First-principles data

Crystal	Symmetry	Theory	Result	experimental value
Ag4NaCl5	I4/mmm	PET-MAD-S 1.6+D3(BJ) (machine-learned potential)	polycrystalline shear modulus in the Voigt-Reuss-Hill approximation 7.31 GPa; Young's modulus E in the Hill approximation 20.78 GPa; single-crystal elastic constant C11 55.28 GPa; single-crystal elastic constant C12 46.56 GPa; single-crystal elastic constant C13 30.88 GPa; single-crystal elastic constant C33 73.14 GPa	-
Pt3CaSi	I4mm	PET-OMat-S (machine-learned potential)	polycrystalline shear modulus in the Voigt-Reuss-Hill approximation 51.66 GPa; Young's modulus E in the Hill approximation 137.5 GPa; single-crystal elastic constant C11 180.5 GPa; single-crystal elastic constant C12 107.5 GPa; single-crystal elastic constant C13 103.2 GPa; single-crystal elastic constant C33 237.1 GPa	-
AlGa3SbP3	Pm	GGA-PBEsol	polycrystalline shear modulus in the Voigt-Reuss-Hill approximation 42.68 GPa; Young's modulus E in the Hill approximation 107.5 GPa; Poisson's ratio from the Hill-averaged bulk and shear moduli 0.260; empirically estimated Vickers hardness 6.444 GPa; longitudinal sound velocity vl (polycrystalline) 5.571 km/s	-
Cu7P	Fm-3m	PET-MAD-S 1.6 (machine-learned potential)	polycrystalline shear modulus in the Voigt-Reuss-Hill approximation 47.16 GPa; Young's modulus E in the Hill approximation 127.5 GPa; single-crystal elastic constant C11 176.1 GPa; single-crystal elastic constant C12 126.0 GPa; single-crystal elastic constant C44 72.00 GPa; Poisson's ratio from the Hill-averaged bulk and shear moduli 0.351	-
SrZn2AgGa	I4mm	PET-MAD-S 1.6 (machine-learned potential)	polycrystalline shear modulus in the Voigt-Reuss-Hill approximation 21.54 GPa; Young's modulus E in the Hill approximation 57.41 GPa; single-crystal elastic constant C11 101.9 GPa; single-crystal elastic constant C12 21.45 GPa; single-crystal elastic constant C13 47.52 GPa; single-crystal elastic constant C33 77.06 GPa	-
MgGeO3	C2/m	rigid-ion Morse (force field)	polycrystalline shear modulus in the Voigt-Reuss-Hill approximation 66.69 GPa; Young's modulus E in the Hill approximation 169.6 GPa; Poisson's ratio from the Hill-averaged bulk and shear moduli 0.271; longitudinal sound velocity vl (polycrystalline) 6.994 km/s; transverse wave speed cT in a polycrystalline solid 3.918 km/s; Debye temperature (elastic) 582.4 K	MgGeO3 (ilmenite structure, R-3): longitudinal speed of sound 7.97 km/s (polycrystal), transverse speed of sound 4.21 km/s (polycrystal)
SnRbAs	P3m1	PET-OMat-S+D3(BJ) (machine-learned potential)	polycrystalline shear modulus in the Voigt-Reuss-Hill approximation 15.10 GPa; Young's modulus E in the Hill approximation 38.13 GPa; single-crystal elastic constant C11 52.41 GPa; single-crystal elastic constant C12 16.50 GPa; single-crystal elastic constant C13 14.80 GPa; single-crystal elastic constant C33 44.59 GPa	-
Nb4Al	C2/m	PET-OMat-S (machine-learned potential)	polycrystalline shear modulus in the Voigt-Reuss-Hill approximation 40.11 GPa; Young's modulus E in the Hill approximation 110.7 GPa; Poisson's ratio from the Hill-averaged bulk and shear moduli 0.380; longitudinal sound velocity vl (polycrystalline) 5.280 km/s; transverse wave speed cT in a polycrystalline solid 2.327 km/s; Debye temperature (elastic) 299.1 K	-
Ga2AlP2Sb	P3m1	PET-MAD-S 1.6 (machine-learned potential)	polycrystalline shear modulus in the Voigt-Reuss-Hill approximation 39.46 GPa; Young's modulus E in the Hill approximation 98.96 GPa; single-crystal elastic constant C11 122.5 GPa; single-crystal elastic constant C12 39.59 GPa; single-crystal elastic constant C13 34.62 GPa; single-crystal elastic constant C33 141.7 GPa	-
CrW4	I4/m	SevenNet-l3i5 (machine-learned potential)	polycrystalline shear modulus in the Voigt-Reuss-Hill approximation 63.22 GPa; Young's modulus E in the Hill approximation 175.9 GPa; single-crystal elastic constant C11 358.6 GPa; single-crystal elastic constant C12 220.6 GPa; single-crystal elastic constant C13 235.7 GPa; single-crystal elastic constant C33 327.7 GPa	-
Co2Ru3Mo	P-6m2	SevenNet-0 (machine-learned potential)	polycrystalline shear modulus in the Voigt-Reuss-Hill approximation 34.75 GPa; Young's modulus E in the Hill approximation 99.63 GPa; single-crystal elastic constant C11 319.3 GPa; single-crystal elastic constant C12 277.7 GPa; single-crystal elastic constant C13 174.7 GPa; single-crystal elastic constant C33 358.9 GPa	-
ordered In0.8Ga0.2N	Imm2	GGA-PBEsol	polycrystalline shear modulus in the Voigt-Reuss-Hill approximation 59.80 GPa; Young's modulus E in the Hill approximation 157.4 GPa; Poisson's ratio from the Hill-averaged bulk and shear moduli 0.316; empirically estimated Vickers hardness 9.030 GPa; longitudinal sound velocity vl (polycrystalline) 5.716 km/s; transverse wave speed cT in a polycrystalline solid 2.962 km/s	-
BiBaAsO6	P312	GGA-PBEsol	polycrystalline shear modulus in the Voigt-Reuss-Hill approximation 38.27 GPa; Young's modulus E in the Hill approximation 100.8 GPa; single-crystal elastic constant C11 188.9 GPa; single-crystal elastic constant C12 97.36 GPa; single-crystal elastic constant C13 49.75 GPa	-
SbPO4	Cmcm	SevenNet-l3i5 (machine-learned potential)	polycrystalline shear modulus in the Voigt-Reuss-Hill approximation 25.73 GPa; Young's modulus E in the Hill approximation 63.33 GPa; Poisson's ratio from the Hill-averaged bulk and shear moduli 0.230; longitudinal sound velocity vl (polycrystalline) 4.201 km/s; transverse wave speed cT in a polycrystalline solid 2.486 km/s; Debye temperature (elastic) 337.0 K	-
VLiS3	Cm	PET-MAD-S 1.6 (machine-learned potential)	polycrystalline shear modulus in the Voigt-Reuss-Hill approximation 6.12 GPa; Young's modulus E in the Hill approximation 16.33 GPa; Poisson's ratio from the Hill-averaged bulk and shear moduli 0.334; longitudinal sound velocity vl (polycrystalline) 3.310 km/s; transverse wave speed cT in a polycrystalline solid 1.652 km/s; Debye temperature (elastic) 194.6 K	-
ordered HgS0.25Te0.75	R3m	GGA-PBEsol	polycrystalline shear modulus in the Voigt-Reuss-Hill approximation 13.60 GPa; Young's modulus E in the Hill approximation 37.01 GPa; single-crystal elastic constant C11 66.76 GPa; single-crystal elastic constant C12 33.95 GPa; single-crystal elastic constant C13 30.98 GPa; single-crystal elastic constant C33 73.88 GPa	-
Tl2Sn2S3	C2/m	GGA-PBEsol	polycrystalline shear modulus in the Voigt-Reuss-Hill approximation 16.74 GPa; Young's modulus E in the Hill approximation 42.65 GPa; maximum zone-centre vibrational frequency of the computational cell 253.3 cm-1; Poisson's ratio from the Hill-averaged bulk and shear moduli 0.274; longitudinal sound velocity vl (polycrystalline) 2.804 km/s; transverse wave speed cT in a polycrystalline solid 1.565 km/s	-
AlSrF6	Fm-3m	SevenNet-l3i5 (machine-learned potential)	polycrystalline shear modulus in the Voigt-Reuss-Hill approximation 13.72 GPa; Young's modulus E in the Hill approximation 37.97 GPa; single-crystal elastic constant C11 119.1 GPa; single-crystal elastic constant C12 22.02 GPa; single-crystal elastic constant C44 3.67 GPa; Poisson's ratio from the Hill-averaged bulk and shear moduli 0.384	-
Hf4CN3	P-3m1	PET-OMat-S (machine-learned potential)	polycrystalline shear modulus in the Voigt-Reuss-Hill approximation 143.3 GPa; Young's modulus E in the Hill approximation 356.1 GPa; single-crystal elastic constant C11 449.5 GPa; single-crystal elastic constant C12 143.4 GPa; single-crystal elastic constant C13 93.73 GPa; single-crystal elastic constant C33 515.2 GPa	-
Hg4ZnS3Se2	R3m	PET-OMAD-S (machine-learned potential)	polycrystalline shear modulus in the Voigt-Reuss-Hill approximation 16.42 GPa; Young's modulus E in the Hill approximation 44.93 GPa; single-crystal elastic constant C11 82.61 GPa; single-crystal elastic constant C12 43.90 GPa; single-crystal elastic constant C13 40.58 GPa; single-crystal elastic constant C33 95.52 GPa	-
Pt2ZrSr	P4/mmm	PET-OMat-S (machine-learned potential)	polycrystalline shear modulus in the Voigt-Reuss-Hill approximation 33.07 GPa; Young's modulus E in the Hill approximation 87.77 GPa; single-crystal elastic constant C11 136.0 GPa; single-crystal elastic constant C12 80.26 GPa; single-crystal elastic constant C13 48.12 GPa; single-crystal elastic constant C33 139.6 GPa	-
Al2AgAsSe2	I-4m2	PET-OMat-S (machine-learned potential)	polycrystalline shear modulus in the Voigt-Reuss-Hill approximation 23.49 GPa; Young's modulus E in the Hill approximation 61.72 GPa; single-crystal elastic constant C11 95.31 GPa; single-crystal elastic constant C12 24.32 GPa; single-crystal elastic constant C13 44.56 GPa; single-crystal elastic constant C33 79.80 GPa	-
Sn4NiCo	R-3m	PET-OMat-S (machine-learned potential)	polycrystalline shear modulus in the Voigt-Reuss-Hill approximation 31.93 GPa; Young's modulus E in the Hill approximation 85.01 GPa; single-crystal elastic constant C11 122.8 GPa; single-crystal elastic constant C12 60.17 GPa; single-crystal elastic constant C13 67.51 GPa; single-crystal elastic constant C33 119.3 GPa	-
GaK2H5	P4/mmm	LDA	polycrystalline shear modulus in the Voigt-Reuss-Hill approximation 18.19 GPa; Young's modulus E in the Hill approximation 44.42 GPa; single-crystal elastic constant C11 51.35 GPa; single-crystal elastic constant C12 2.20 GPa; single-crystal elastic constant C13 15.36 GPa; single-crystal elastic constant C33 82.68 GPa	-